Computed values

Q: What does r²SCAN with a full core hole give for an O atom (neighbours In at 2.09 Å (which has 5 O), In at 2.22 Å (6 O), In at 2.29 Å (6 O), In at 2.31 Å (6 O)) in amorphous indium-zinc oxide (1:2 In:Zn) (quenched structure 6, no defects, broadening of 1 eV, energy axis shifted so the ZnO peak matches experiment) (remark: such values missed their lab check; a learned potential made the glass)?
A: The onset energy of the oxygen K-edge NEXAFS spectrum at the 0.25 Mb level is 531.30 eV, the centroid energy of the O K-edge absorption spectrum between 528 and 548 eV is 538.09 eV, the O K-edge XAS peak position (1st of 2 peaks) is 533.5 eV and the energy position of oxygen K-edge XANES peak 2 of 2 is 538.6 eV.

Q: What does r²SCAN with half a core hole give for an O atom (neighbours Ga at 1.82 Å (which has 4 O), Zn at 1.90 Å (4 O), In at 2.18 Å (5 O); 3.05 Å from the defect) at an O vacancy (charge 0; the missing O was bonded to 2 Ga and 1 Zn; nearest metals Ga at 1.7 Å, Ga at 1.7 Å, Zn at 2.8 Å, Ga at 3.2 Å and Ga at 3.3 Å) in amorphous phase of In-Ga-Zn-O with 1:3:2 cation stoichiometry (1 eV smearing, energy calibration from the experimental ZnO peak position) (remark: such values missed their lab check; a learned potential made the glass)?
A: The onset energy of the oxygen K-edge NEXAFS spectrum at the 0.25 Mb level is 531.94 eV, the centroid energy of the O K-edge absorption spectrum between 528 and 548 eV is 538.80 eV, the O K-edge XAS peak position (1st of 2 peaks) is 533.3 eV and the energy position of oxygen K-edge XANES peak 2 of 2 is 537.7 eV.

Q: What does r²SCAN with half a core hole give for an O atom (neighbours Ga at 1.96 Å (which has 4 O), In at 2.21 Å (5 O), In at 2.21 Å (5 O), In at 2.23 Å (6 O)) in amorphous InGaZnO4 of low density (5.53 g/cm³) (defect-free, quenched sample 8, 1 eV broadening, energy scale calibrated to ZnO's measured peak) (remark: such values missed their lab check; a learned potential made the glass)?
A: The onset energy of the oxygen K-edge NEXAFS spectrum at the 0.25 Mb level is 531.79 eV, the centroid energy of the O K-edge absorption spectrum between 528 and 548 eV is 538.57 eV, the O K-edge XAS peak position (1st of 4 peaks) is 533.8 eV, the energy position of oxygen K-edge XANES peak 2 of 4 is 537.5 eV, the energy position of peak 3 of 4 in the O K-edge absorption spectrum is 538.9 eV and the photon energy of the 4th of 4 absorption maxima at the oxygen K edge is 546.2 eV.

Task: estimate the r²SCAN with half a core hole result for an O atom (neighbours Zn at 1.88 Å (which has 4 O), Ga at 1.89 Å (5 O), Zn at 1.99 Å (4 O), Ga at 2.15 Å (5 O)) in amorphous In-Ga-Zn oxide (In:Ga:Zn = 1:4:1) (defect-free, quenched sample 7, 1 eV broadening, energy scale calibrated to ZnO's measured peak) (remark: such values missed their lab check; a learned potential made the glass).
Answer: onset energy of the oxygen K-edge NEXAFS spectrum at the 0.25 Mb level 532.53 eV, centroid energy of the O K-edge absorption spectrum between 528 and 548 eV 539.60 eV, O K-edge XAS peak position (1st of 4 peaks) 534.0 eV, energy position of oxygen K-edge XANES peak 2 of 4 539.1 eV, energy position of peak 3 of 4 in the O K-edge absorption spectrum 542.9 eV and photon energy of the 4th of 4 absorption maxima at the oxygen K edge 546.9 eV